When Ti$_\text{Zr}$ in monoclinic zirconium oxide (space group P2$_1$/c, monoclinic) (charge +1, spin 1/2, about C1 symmetry, nucleus: O with 1 Ti at 2.07 Å and 2 Zr at 2.26 to 2.30 Å, with the most spin) is calculated with HSE (remark: a lower, rearranged state exists), the ¹⁷O hyperfine coupling (A$_{xx}$ + A$_{yy}$ + A$_{zz}$)/3 is -48.0 MHz, the A$_{dip}$(¹⁷O) (A∥ = A$_{iso}$ + 2A_dip) is -124 MHz, the ¹⁷O quadrupolar coupling constant C$_Q$ is -14.1 MHz, the quadrupolar asymmetry parameter η$_Q$ is 0.26, the N↑ − N↓ in the atom's Voronoi cell is 0.846 electrons and the l = 0 projected spin population in the atom's PAW sphere is 0.012 electrons.

We ran r2SCAN on HSE06 geometries on the N$_\text{i}$–N$_\text{i}$ pair in monoclinic hafnium dioxide (charge +1, spin 1/2, about C1 symmetry, nucleus: O with 3 Hf at 2.04 to 2.12 Å, 2.53 Å from the atom with the most spin) (remark: this charge is never the stable one; in a test radical the isotropic part was over 25% off the all-electron value) and found that its ¹⁷O hyperfine coupling (A$_{xx}$ + A$_{yy}$ + A$_{zz}$)/3 is -11.2 MHz and its A$_{dip}$(¹⁷O) (A∥ = A$_{iso}$ + 2A_dip) is -4.70 MHz.

We ran HSE on Fe$_\text{i}$ in α-quartz silicon dioxide (charge +1, spin 3/2, about C2 symmetry, nucleus: O with 2 Si at 1.61 to 1.63 Å, 2.95 Å from the atom with the most spin, mean of 2 alike) and found that its ¹⁷O hyperfine coupling (A$_{xx}$ + A$_{yy}$ + A$_{zz}$)/3 is 1.01 MHz, its A$_{dip}$(¹⁷O) (A∥ = A$_{iso}$ + 2A_dip) is -0.44 MHz, its ¹⁷O quadrupolar coupling constant C$_Q$ is -5.42 MHz, its quadrupolar asymmetry parameter η$_Q$ is 0.33, its N↑ − N↓ in the atom's Voronoi cell is 0.000 electrons and its p contribution to the site's PAW-sphere spin magnetisation is 0.001 electrons.

When the Ga$_\text{Zn}$–Va$_\text{Zn}$ pair in wurtzite zinc(II) oxide (charge +1, spin 1, about Cs symmetry, nucleus: O with 3 Zn at 2.00 to 2.01 Å, with the most spin, mean of 2 alike) is calculated with r2SCAN on HSE06 geometries (remark: in a test radical the isotropic part was over 25% off the all-electron value), the ¹⁷O hyperfine coupling (A$_{xx}$ + A$_{yy}$ + A$_{zz}$)/3 is -35.6 MHz and the A$_{dip}$(¹⁷O) (A∥ = A$_{iso}$ + 2A_dip) is -42.4 MHz.

When Y$_\text{Al}$ in sapphire (aluminium oxide) (charge +1, spin 1/2, about C1 symmetry, nucleus: O with 4 Al at 1.87 to 2.01 Å, 2.49 Å from the atom with the most spin) is calculated with DD-PBE0 on HSE06 geometries, the ¹⁷O hyperfine coupling (A$_{xx}$ + A$_{yy}$ + A$_{zz}$)/3 is -12.7 MHz, the A$_{dip}$(¹⁷O) (A∥ = A$_{iso}$ + 2A_dip) is -13.6 MHz and the N↑ − N↓ in the atom's Voronoi cell is 0.074 electrons.

We ran DD-PBE0 on HSE06 geometries on Va$_\text{O}$ in rutile titania (space group P4$_2$/mnm, tetragonal) (charge 0, spin 1, about C1 symmetry, nucleus: O with 3 Ti at 1.87 to 2.03 Å, 2.03 Å from the atom with the most spin, the higher in isotropic coupling's size of 2 such) and found that its ¹⁷O hyperfine coupling (A$_{xx}$ + A$_{yy}$ + A$_{zz}$)/3 is 2.65 MHz, its A$_{dip}$(¹⁷O) (A∥ = A$_{iso}$ + 2A_dip) is -1.20 MHz, its ¹⁷O quadrupolar coupling constant C$_Q$ is 1.25 MHz and its N↑ − N↓ in the atom's Voronoi cell is 0.012 electrons.

We ran r2SCAN on HSE06 geometries on Fe$_\text{In}$ in c-indium sesquioxide (charge 0, spin 5/2, on the In site with 6 O at a mean 2.19 Å, about C2 symmetry, nucleus: O with 1 Fe at 2.02 Å and 3 In at 2.21 to 2.24 Å, 2.02 Å from the atom with the most spin, mean of 2 alike) (remark: in a test radical the isotropic part was over 25% off the all-electron value) and found that its ¹⁷O hyperfine coupling (A$_{xx}$ + A$_{yy}$ + A$_{zz}$)/3 is -13.5 MHz and its A$_{dip}$(¹⁷O) (A∥ = A$_{iso}$ + 2A_dip) is -2.58 MHz.

We ran r2SCAN on HSE06 geometries on Ag$_\text{Ga}$ in monoclinic InGaZnO$_4$ (IGZO) (space group P2/m, monoclinic) (Ga and Zn ordered in rows, charge -1, spin 1/2, about Cs symmetry, nucleus: O with 1 Ga at 1.82 Å, 2 Zn at 1.92 to 2.13 Å and 1 Ag at 2.22 Å, 2.22 Å from the atom with the most spin, mean of 2 alike) (remark: in a test radical the isotropic part was over 25% off the all-electron value) and found that its ¹⁷O hyperfine coupling (A$_{xx}$ + A$_{yy}$ + A$_{zz}$)/3 is -28.9 MHz and its A$_{dip}$(¹⁷O) (A∥ = A$_{iso}$ + 2A_dip) is -12.1 MHz.

We ran r2SCAN on HSE06 geometries on the Va$_\text{O}$–Va$_\text{Zr}$ pair in monoclinic ordered Hf$_{0.5}$Zr$_{0.5}$O$_2$ (space group Pc, monoclinic) (polar orthorhombic phase, Hf and Zr in alternate (001) planes, charge -3, spin 1/2, on the O site with 1 Hf and 2 Zr at a mean 2.11 Å, about C1 symmetry, nucleus: O with 2 Hf at 2.13 to 2.22 Å and 2 Zr at 2.13 to 2.26 Å, 5.59 Å from the atom with the most spin) (remark: in a test radical the isotropic part was over 25% off the all-electron value) and found that its ¹⁷O hyperfine coupling (A$_{xx}$ + A$_{yy}$ + A$_{zz}$)/3 is -14.2 MHz and its A$_{dip}$(¹⁷O) (A∥ = A$_{iso}$ + 2A_dip) is -1.13 MHz.